Simulation summary

r²SCAN gives Cu2Ga3NiSc2Zr in No. 44 a density of states within about 0.4 eV of the Fermi level of 0.452 states/eV per atom and an energy relative to the Amm2 order of -0.978 meV/atom.
r²SCAN gives HfZr2PdNi3As4 in Pm a density of states within about 0.4 eV of the Fermi level of 0.313 states/eV per atom.
HSE gives Al6NbZr in No. 38 a density of states within about 0.4 eV of the Fermi level of 0.433 states/eV per atom.
r²SCAN predicts that ordered Ta2.5Nb2.5Mn in No. 47 has a density of states within about 0.4 eV of the Fermi level of 0.985 states/eV per atom.
LDA predicts that AlNi3U2 in No. 194 has a density of states within about 0.4 eV of the Fermi level of 1.938 states/eV per atom, a spin polarisation near the Fermi level of 9.80 % and a largest spin moment on one atom of 0.474 μB.
GGA-PBEsol predicts that Ge4Ir7Ni in No. 12 has a density of states within about 0.4 eV of the Fermi level of 0.597 states/eV per atom.
r²SCAN+D3(BJ) predicts that TiPt3S3Te4Se in Cm (+2.4% biaxial strain in the (100) plane, other dimensions held) has a density of states within about 0.4 eV of the Fermi level of 0.274 states/eV per atom, an energy relative to the unstrained cell of 13.08 meV/atom and a mean in-plane stress, positive in tension of 3.725 GPa.
LDA gives AlCoIr in No. 216 (spin-parallel state) a density of states within about 0.4 eV of the Fermi level of 0.791 states/eV per atom, a spin polarisation near the Fermi level of -51.71 % and a largest spin moment on one atom of 1.633 μB.
GGA-PBEsol predicts that CGe2Si11 in No. 44 ((100) in-plane biaxial strain of +0.8%) has a density of states within about 0.4 eV of the Fermi level of 0.079 states/eV per atom, an energy relative to the unstrained cell of 1.479 meV/atom and a mean in-plane stress, positive in tension of 1.580 GPa.
GGA-PBEsol predicts that ordered Cs0.5Rb0.5CdSb0.5P0.5 in No. 164 (using the CsRbZn2SbP cell parameters) has a density of states within about 0.4 eV of the Fermi level of 0.172 states/eV per atom, a shear modulus (Hill average) of 14.48 GPa, a Young's modulus (Hill average) of 38.77 GPa, an elastic constant C11 of 73.11 GPa, an elastic constant C12 of 40.74 GPa and an elastic constant C13 of 25.92 GPa.
WC predicts that NaBaCdSb in P4/nmm has a density of states within about 0.4 eV of the Fermi level of 0.451 states/eV per atom.
HSE predicts that La5Sb6Y in No. 12 has a density of states within about 0.4 eV of the Fermi level of 0.096 states/eV per atom.
r²SCAN+SOC gives Bi3La4Te in No. 69 a density of states within about 0.4 eV of the Fermi level of 0.361 states/eV per atom.
GGA-PBEsol predicts that Ge2PbSn in No. 8 has a density of states within about 0.4 eV of the Fermi level of 0.157 states/eV per atom and an energy relative to the Pmc21 order of 2.889 meV/atom.
HSE predicts that CoIr2Ni3Pd2Si4 in No. 25 has a density of states within about 0.4 eV of the Fermi level of 0.332 states/eV per atom.
r²SCAN+rVV10 predicts that Nb2SSe9Sn3 in No. 156 ((0001) in-plane biaxial strain of +1.5%) has a density of states within about 0.4 eV of the Fermi level of 0.304 states/eV per atom, an energy relative to the unstrained cell of 4.836 meV/atom and a mean in-plane stress, positive in tension of 2.106 GPa.